DFT results

Within DFT-PBE, Cd substituting for In in 2H-CuInO2 (P63/mmc) (1 in 8) is found to have a length of lattice vector a of 3.354 Å, a c lattice constant of 11.67 Å, a ⟨dNN⟩ (dopant site, 6-fold coordination) of 2.314 Å and a volume change per atom of 0.787 %.
Within DFT-PBE, Sn4S5TeSe2 (Cm) is found to have a bulk elastic modulus of 34 GPa.